{"formula": "reactant adduct in the vapor-phase ligand-exchange step AlF3 + SiCl4 → AlClF2 + SiCl3F", "case": "2S+1 = 1", "xc": "ωB97X-D3(BJ)", "Si-F distance (bond that the reaction forms) [Å]": 3.26, "Si-F Mayer bond order (bond that the reaction forms)": 0.02}
{"formula": "first transition state in the aqueous cleavage of the Si-F bond of Si(SiH3)3-F (a cluster model of silicon after a halogen's etch) by OH⁻", "case": "3 further explicit waters, etchant at 1 mol/L, associative path; at this point: Si-O forms and H transfer", "xc": "B3LYP-D4/C-PCM", "Si-F distance (bond to the leaving group) [Å]": 1.710, "magnitude of the imaginary frequency [cm-1]": 172, "Si-O distance (forming bond) [Å]": 2.333, "angle between the forming bond and the bond to the leaving group [degrees]": 179}
{"formula": "gas-phase HfF4 + SiH2Cl2 ligand-exchange product complex before dissociation into HfHF3 and SiHCl2F", "case": "2S+1 = 1", "xc": "ωB97X-D3(BJ)", "Si-F distance (bond that the reaction forms) [Å]": 1.63, "Si-F Mayer bond order (bond that the reaction forms)": 0.94}
{"formula": "the second transition state in the aqueous cleavage of the Si-F bond of Si(OH)3-F by water (helped by F⁻)", "case": "3 further explicit waters, etchant at 1 mol/L, associative path; at this point: H transfer", "xc": "B3LYP-D4/C-PCM", "remark": "the vibrations don't confirm a saddle", "Si-F distance (bond to the leaving group) [Å]": 1.720, "magnitude of the imaginary frequency [cm-1]": 27}
{"formula": "gaseous SiF3(NHMe)", "xc": "PBE0-D3(BJ)", "Si-F distance (centre to ligand) [Å]": 1.577, "Si-N distance (centre to ligand) [Å]": 1.669, "intrinsic atomic orbital charge on the central Si [e]": 2.00, "Bader charge on the central Si [e]": 3.29}
{"formula": "complexed product pair [Mo(NH2)F5···SiF(NH2)3] from the reaction of MoF6 with Si(NH2)4 in the gas phase", "case": "singlet; second reactant: a molecular model of an amino group; surface modeled: silicon nitride", "xc": "ωB97X-D3(BJ)", "Si-F distance (bond that the reaction forms) [Å]": 1.61, "Si-F Mayer bond order (bond that the reaction forms)": 1.09}
{"formula": "gaseous SiF3(OH)", "case": "name: trifluoro(hydroxy)silane", "xc": "ωB97X-D3(BJ)", "Si-F distance (center to ligand) [Å]": 1.578, "Si-O distance [Å]": 1.609, "smallest F-Si-F angle [degrees]": 107, "largest F-Si-F angle [degrees]": 109, "smallest F-Si-O angle [degrees]": 108, "largest F-Si-O angle [degrees]": 112}
{"formula": "the transition state of the gas-phase reaction MoOF4 + SiH(NH2)3 → MoH(O)F3 + SiF(NH2)3", "case": "singlet path; second reactant: a molecular model of a hydride on nitride; surface modeled: silicon nitride", "xc": "ωB97X-D3(BJ)", "remark": "another of the model's groups binds in the highest saddle, which may lie too low", "Si-F distance (forming bond) [Å]": 2.02, "Si-F Mayer bond order (forming bond)": 0.42}
{"formula": "SiF4 + AlCl3 → SiClF3 + AlCl2F (gas-phase ligand exchange)", "xc": "ωB97X-D3(BJ)", "Si-F distance (reacting bond in the first reactant) [Å]": 1.57, "Si-F Mayer bond order (reacting bond in the first reactant)": 1.20, "Hirshfeld charge on the Si in the first reactant [e]": 0.69, "Al-Cl distance (reacting bond in the second reactant) [Å]": 2.07, "Al-Cl Mayer bond order (reacting bond in the second reactant)": 1.27, "Hirshfeld charge on the Al in the second reactant [e]": 0.54}
{"formula": "gaseous SiF2⁻", "case": "doublet, anion of: silicon difluoride", "xc": "ωB97X-D3(BJ)", "Si-F distance (center to ligand) [Å]": 1.684, "F-Si-F angle [degrees]": 97}
{"formula": "the intermediate in the aqueous cleavage of the Si-F bond of Si(OSiH3)3-F (a cluster model of fluorinated SiO2) by NH3", "case": "3 further explicit waters, etchant at 1 mol/L, associative path; at this point: adduct", "xc": "B3LYP-D4/C-PCM", "Si-F distance (bond to the leaving group) [Å]": 1.731, "Si-N distance (new bond) [Å]": 1.929, "angle between the new bond and the bond to the leaving group [degrees]": 179}
{"formula": "third transition state in the aqueous cleavage of the Si-F bond of Si(OH)F2-F by water", "case": "3 further explicit waters, in pure water, associative path; at this point: Si-F breaks", "xc": "B3LYP-D4/C-PCM", "Si-F distance (bond to the leaving group) [Å]": 2.329, "magnitude of the imaginary frequency [cm-1]": 156}